DFT results

Formula & Space group & Case & Method & Result \\
\hline
Ga₂AlBN₄ & P3m1 & - & optB88-vdW & calculated band gap E_g 2.65 eV \\
TiNbMo₂ & Fm3̄m & - & MACE-MPA-0 (machine-learned potential) & isotropic aggregate V_P 5.259 km s⁻¹; polycrystalline shear wave velocity 2.088 km s⁻¹; θ_D from the mean sound velocity 276.3 K \\
ScIn₂GaO₆ & R3 & (0001) in-plane biaxial strain of +2% & GGA-PBE & mean atomic volume 12.4 A^3/atom \\
ordered PbHf₀.₅Ti₀.₅O₃ & Pmm2 & +2.4% biaxial strain parallel to (100), zero out-of-plane strain & GGA-PBE & average nearest-neighbor distance ⟨d_NN⟩ 2.059 Å; smallest first-neighbour distance of oxygen 1.740 Å; d_max from O to its first coordination shell 2.158 Å \\
GaAlO₃ & R3c & - & MACE-MPA-0 (machine-learned potential) & mean atomic volume 9.3 A^3/atom \\
CSi₇ & Cm & (001) in-plane biaxial strain of +0.75% & PET-OMat-S (machine-learned potential) & mean atomic volume 17.7 A^3/atom \\
ErSc & P-6m2 & - & GGA-PBEsol & mean atomic volume 26.4 A^3/atom \\
NaGa4 & I4/mmm & +1% uniaxial strain along [001] & GGA-PBEsol & lowest q = 0 optical phonon frequency ν_opt (minus sign if imaginary) 58.74 1/cm \\